Within DFT-r2SCAN, Ca+Zr co-substituted rocksalt Al0.75Sc0.25N (cation-site fractions: 8.33% Ca, 8.33% Zr) (zero external stress, random alloy modelled by one Al28Sc12Zr4Ca4N48 SQS) (remark: the same calculation in HSE06 missed its lab check) is found to have a calculated bandgap (counting any defect levels) of 1.0 eV. An In atom (bonded to 5 O; 3.59 Å from the defect) at an O vacancy (charge +2; the missing O was bonded to 2 In and 2 Ga; nearest metals Ga at 1.7 Å, Ga at 2.2 Å, In at 2.5 Å, In at 2.9 Å and Ga at 3.1 Å) in amorphous In-Ga-O with In:Ga = 1:5 was studied in LAK on r²SCAN geometries (remark: such values missed their lab check, which had only other elements; a learned potential made the glass; includes a lasting rearrangement of the glass), where its QCC C_Q for In-115 equals 210 MHz. an unsupported 6-cation-layer ZrO2 (-111) slab cleaved from the monoclinic P21/c phase (with 2 H2O taken up on each face, doped with 1 Al for Zr and 1 interstitial H per 44 Å² cell, dopants in the second cation layer) was studied in one-shot HSE06 on r²SCAN+rVV10 orbitals and geometries (remark: not checked against measurements), where its dopant solution energy (sources: corundum and H2O, sink: monoclinic ZrO2) equals 1.136 eV per Al. Within r²SCAN on HSE06 geometries, Ti in an interstitial position in zinc blende AsGa (F-43m) (defect charge +2, total spin 1, approximate point group C3v) is found to have a total spin population on the As atoms of 0.27 electrons, a total spin population on the Ga atoms of 0.16 electrons and a total spin population on the Ti atoms of 1.57 electrons. the surface reaction HCHO* → CH2* + O* on the (111) face of rhodium at an initial methylcyclopentadienyl (MeCp) coverage of 1.9 nm⁻² (cell cross-section 1.57 nm^2) was studied in harmonic transition-state theory on RPBE//rev-vdW-DF2 (remark: any barrier to entering the layer is left out), where its log10 of the unblocked reaction probability per gas-surface encounter at 300 °C (no blocking by the layer) equals -10.9. Within ωB97X-D3(BJ), the transition state of the gas-phase oxidative addition WCp2 + GeH4 → WH(GeH3)Cp2 (S = 0 pathway) (remark: spin-contaminated) is found to have an unsigned imaginary frequency νi of 202 cm^-1, a Hirshfeld charge of the first reactant fragment of 0.01 e and a magnitude of the fragment spin population of reactant 1 of 0.09. Within rev-vdW-DF2 on r²SCAN+rVV10 geometries, one triplet O2 molecule in Sc2O3 with an amorphous structure (most stable site in a single supercell, center 2.09 Å from the nearest unperturbed host atom, shortest guest–host distance d(O–O) = 2.22 Å) (remark: not checked against measurements; a learned potential made the glass; the search can miss sites where the gas takes an electron or reacts; the gas is partly an ion, which semilocal DFT favours; some of the gas's spin passes to the glass) is found to have an insertion energy (from the gas phase, negative when bound) of 1.34 eV. Within DD-PBE0 on HSE06 geometries, the Ge–Hf complex (Ge_Zr–Hf_Zr) in baddeleyite (O2Zr) (charge -1, spin 1/2, about C1 symmetry, nucleus: O with 1 Ge at 1.84 Å, 1 Zr at 2.07 Å and 1 Hf at 2.15 Å, 1.84 Å from the atom with the most spin) (remark: this charge is never the stable one) is found to have an isotropic ¹⁷O HFCC of -48.3 MHz, a uniaxial hyperfine constant b of the oxygen-17 nucleus (A∥ = a + 2b) of -13.4 MHz, an electric quadrupole interaction constant eQV_zz/h of O-17 of -3.83 MHz and a local spin population from Voronoi analysis of 0.077 electrons. the aqueous cleavage of the In-O bond of In(OH)F(H2O)-OIn(OH)2(H2O) (a cluster model of In2O3) by HCl (3 further explicit waters, etchant at 1 mol/L, its parts already together, a path on which the metal first binds the new group) was studied in r²SCAN-D4/SMD//B3LYP-D4 (remark: this method missed its lab check; includes the metal's uptake of water; the metal may hold too few waters; forms with a further bridge, which can be much lower, were left out), where its G(reactant complex) − G(separated reactants) at 25 °C equals -110.5 kJ mol⁻¹, its ΔG‡(TS1) vs. separated reactants (In–Cl formation, 25 °C) equals -85.1 kJ mol⁻¹, its relative Gibbs energy ΔG of the intermediate (bond uncleaved, incoming non-water group bound to the metal, 25 °C, separated reactants as zero) equals -133.7 kJ mol⁻¹, its free energy of the second transition state (In–O bond breaking) relative to the isolated reactants at 25 °C equals -98.8 kJ mol⁻¹ and its ΔGPC relative to isolated reactants (T = 25 °C) equals -103.8 kJ mol⁻¹. The etch step (*N)2SiF2 + HCl(g) → (*N)SiClF2 + *NH (HCl breaking the Si-N back bond; once the site has reacted with 1 HF) on β-Si3N4(10-10) with surface group densities of 4.5 nm⁻² for NH2 and 4.5 nm⁻² for NH (supercell cross-section 1.32 nm²) was studied in HSE06-D3(BJ)//r²SCAN+rVV10 (remark: r2SCAN+rVV10 missed its lab check on barriers; a higher saddle may lie on the way; the saddle covers only a later part of the step; the saddle covers only part of the step), where its activation energy of the reverse reaction equals 1.67 eV. Mo(NH3)Br3* → MoBr3* + NH3* on the Mo/N-terminated β-Mo2N(001) surface was studied in rev-vdW-DF2 (remark: this method missed its lab check; the barrier may be far too high, as the path may not begin at the reactant's lowest pose; a reactant or product has no intact minimum; further bonds break past the saddle), where its forward activation barrier from the adsorbed reactant equals 0.36 eV. Within HISS, Co on Si's site in Si2N2O (Cmc21) (net spin 6 μB at charge +1 and 5 μB at charge 0) (remark: such values missed their lab check) is found to have a Franck–Condon energy EFC in final charge state +1, from the ground-state geometry of initial charge state 0 of 1.02 eV, a mean number of phonons emitted (Huang–Rhys factor) on relaxing in charge state +1 from the charge 0 geometry of 20, an effective harmonic phonon energy of the q = +1 potential energy curve in the +1/0 configuration coordinate diagram of 43 meV, a Franck–Condon energy EFC in final charge state 0, from the ground-state geometry of initial charge state +1 of 0.95 eV, a mean number of phonons emitted (Huang–Rhys factor) on relaxing in charge state 0 from the charge +1 geometry of 17 and an effective harmonic phonon energy of the q = 0 potential energy curve in the +1/0 configuration coordinate diagram of 46 meV. Within RPBE at r²SCAN's lattice, the Si–Si complex (Si_Ga–Si_Ga) in zinc blende GaP (charge 0, Cs symmetry, local vibrational mode: the highest of 6, shared by the defect's Si and Si) (remark: the structure may be metastable in r2SCAN) is found to have a harmonic wavenumber for a supercell of 64 lattice sites with single-k-point sampling of 514 cm^-1. Within RPBE//r²SCAN+rVV10, the etch step (*CH2)(*O)2SiF + H(g) → (*CH2)(*O)SiF• + *OH (H• breaking the Si-O back bond, from the O side; CH2 in place of one of the site's O neighbours) on α-cristobalite SiO2(101) surface with 4.9 single silanols/nm² (supercell cross-section 1.63 nm²) (remark: not checked against measurements) is found to have an E(product) − E(separated reactants) of 1.11 eV. Within DFT-r2SCAN, an In atom (bonded to 5 O and 1 H; to 6 O without the defect; 2.27 Å from the defect) at an O vacancy holding one H (charge -1; as H on metal; the missing O was bonded to 3 In and 1 Zn; nearest metals In at 2.0 Å, Zn at 2.4 Å, In at 2.4 Å, In at 2.5 Å and Zn at 2.9 Å) in In-Ga-Zn oxide (amorphous, 2:1:3 metal atomic ratio) (remark: not checked against measurements; a learned potential made the glass; metals trap two of the electrons, and in HSE06 such forms are almost never as stable as charge +1; includes a lasting rearrangement of the glass; without the cell's charged background, about 0.2 eV higher per unit of positive charge; with the core hole its sign may differ) is found to have an initial-state ΔBE(In 1s) vs. the In mean in the defect-free film of -0.06 eV and an initial-state indium 1s core-electron binding energy minus that of the same atom without the defect of 0.35 eV. A Zn dopant on a Mo site in orthorhombic MoN (Pnma) was studied in DFT-r2SCAN (remark: not checked against measurements; the perfect host can distort, which makes this less sure), where its heat of solution of zinc (references: bulk Zn and bulk Mo) equals 1.53 eV. An O atom (bonded to 3 Ga; 2.65 Å from the defect) at an O vacancy holding one H (charge +1; as H on metal; the missing O was bonded to 2 Ga and 1 Zn; nearest metals Zn at 1.9 Å, Ga at 2.0 Å, Ga at 2.5 Å, Ga at 3.1 Å and Ga at 3.2 Å) in amorphous Ga-Zn-O with Ga:Zn = 2:1 was studied in HSE06 on r²SCAN geometries (remark: such values missed their lab check; a learned potential made the glass), where its ¹⁷O QCC (C_Q) equals 6.96 MHz. Al(CH3)2 adsorbed on Al-terminated θ-CuAl2(001) precovered with 1.1 iPr-amd per nm² (1.83 nm² cell, iPr-amd: N,N'-diisopropylacetamidinate) was studied in rev-vdW-DF2 (remark: this method missed its lab check on clean surfaces; the clean surface's cell may differ in width), where its shift in adsorption energy vs. the clean surface (positive if weaker) equals -0.01 eV. The etch step F2(g) → F (on a further Si and a further Ge) + F (on a further Si), with the surface's Si-Ge parted (the first reaction of F2 near the Si-Ge dimer bond of (*GeF)(*Si)2SiF) on F-terminated Si0.5Ge0.5(100)-(2×1) with one F per dimer atom (near the site: one Ge that starts bonded to F at 1.75, Si at 2.40, Si at 2.47 and Ge at 2.44 Å, 1.22 nm² cell) was studied in r²SCAN+rVV10 (remark: one random arrangement of the alloy; so low a frequency is only rough), where its lower bound on the magnitude of the TS imaginary frequency equals 160 cm^-1. the reaction Al(EtCp)(CH3)2* → Al(EtCp)(CH3)* + CH3* on Al-terminated NiAl(100) was studied in harmonic transition-state theory on rev-vdW-DF2 (remark: this method missed its lab check on barriers; an adsorbate's ring lies on the surface, and has nearly left its metal), where its log10 of the forward rate constant in s⁻¹ at 200 °C equals 8.3, its log10 of the forward rate constant in s⁻¹ at 300 °C equals 9.1, its log10 of the forward rate constant in s⁻¹ at 400 °C equals 9.7 and its log10 of the backward rate constant in site⁻¹ s⁻¹ at 300 °C and unit coverages equals 5.9. Zn-Ge co-doped wurtzite GaN with 12.5% Zn and 12.5% Ge on the cation sites (fully relaxed, single Ga36Zn6Ge6N48 SQS, single domain) was studied in DFT (LDA) (remark: the same calculation in r2SCAN+rVV10 missed its lab check), where its d33 equals 2.7 pm/V, its d31 equals -1.5 pm/V, its d15 equals -3.5 pm/V and its thin-film piezoelectric coefficient d33,f along c, substrate-clamped equals 1.96 pm/V. C-site O near the boundary between SiO2 and polar-face 4H-SiC (SiO2/4H-SiC(000-1) (C face) interface 2, site in the 4H-SiC 6.2 Å from the interface, 4 Si neighbours) was studied in DFT-HSE06 (remark: one site in one model; this method missed its lab check), where its isotropic 29Si hyperfine parameter at the most spin-polarized atom in charge state +1 equals -326.4 MHz. Hf on La's site next to N on O's site in hexagonal La2O3 (P-3m1) (charge -2, on the O site with 4 La at 2.37 to 2.45 Å, atom: Hf with 1 N at 2.02 Å and 4 O at 2.07 to 2.23 Å, part of the defect) was studied in PBEsol ΔSCF on r²SCAN geometries (remark: such values missed their lab check, which had only other elements; the frozen core may make Hf's shifts 10 to 20% too large), where its Hf 4f core-level binding energy shift relative to substitutional Hf on the La site in charge state +1 equals -1.22 eV. Cleavage through a sheet of Ge on Al sites in the (10-10) plane of AlN (P63mc) (wurtzite structure, 1.62 Ge per nm² or 1 per 4 primitive cells of the plane, neutral cell, cut between atomic planes 1.79 Å apart, with Al and N outermost on both sides, with Ge on the relaxed surface after cleaving) was studied in DFT-r2SCAN, where its Ge Bader charge equals 1.44 e, its minimum Ge-N distance equals 1.813 Å, its Ge height above the topmost host atom equals 0.16 Å and its Ge magnetic moment equals 0.29 μ_B.